[DFT-PBEsol] Ni3Ga4 (C2/m, No. 12): enthalpy of formation = -0.3 eV/atom
[PET-OMat-S (machine-learned potential)] NiAg (11-20) surface (P-6m2, No. 187), 4.0 Å slab: γ_surf = 1.2 J/m2
[PET-OMAD-S (machine-learned potential)] Mg4SnGeSi2N8 (P1, No. 1): enthalpy of formation = -0.9 eV/atom
[MACE-MPA-0 (machine-learned potential)] ordered Ge0.5Si0.5O2 (P21212, No. 18): V/N = 9 A^3/atom
[PET-MAD-S 1.6 (machine-learned potential)] In2GaSb3 (Cm, No. 8), point defect Te(Sb) (next to 2 Ga and 2 In), 1 in every 15 substituted: energy of substitution = -0.2 eV
[DFT-PBEsol] Sr2CaF6 (11-20) surface (P-3m1, No. 164), 5.9 Å slab: electron affinity (EA) = 0.7 eV
[DFT (LDA)] InGaTe2 (I222): highest Γ-point phonon frequency of the simulation cell = 205.9 cm-1
[DFT-r2SCAN] zinc-blende ZnSe (F-43m), (110) surface, 8.0 Å film: computed E_gap = 2.4 eV; vs measured: bulk ZnSe (cubic, F-43m): band gap 2.6 eV